crystal & case & theory & remark & result \\
\hline
P substitution for Ni at the (110) TB in MnP-type NiSi & solute coverage of one atom per 0.68 nm² & RPBE & not checked against measurements & segregation energy from a substitutional site in bulk NiSi (negative if bound) (most stable site) -0.50 eV \\
S substituting for Si at the coincidence interface of Pnma NiSi(010) with two sheets of graphene & substituting for Si 1.1 Å from the interface plane, one solute atom per 1.13 nm², matched at 4:21 surface cells, rotated by 12.6°, graphene strained by 2.4% and 1% & r2SCAN+rVV10 & not checked against measurements; an idealized interface, with no sites tried inside the graphene; the solute relaxes over 1 Å off that site & segregation energy from a substitutional site in bulk NiSi (negative if bound) -1.97 eV \\